DFT results

| Compound | Symmetry | Method | Number of electrons in occupied 3d states per Ni atom | Nickel 3d band centre (filled states only, Fermi level at zero) [eV] | Number of electrons in occupied 3p states per Si atom | Silicon 3p band centre (filled states only, Fermi level at zero) [eV] |
|---|---|---|---|---|---|---|
| Mg2Ni4Si3 | Cmce | r2SCAN | 9.0 | -2.46 | 3.3 | -4.45 |